First-principles data

Ge(111), with one Cl on each top Ge atom, after adsorbing 9.6 Cl per nm², 1.25 nm² cell by r2SCAN+rVV10 (remark: a rebuilt layer, which a real surface needn't reach; from a provisional projection) → mean ICOHP for Cl-Ge pairs where the added Cl binds to 1 Ge -6.35 eV, mean ICOBI per Cl–Ge bond, added Cl with 1 Ge neighbors 0.89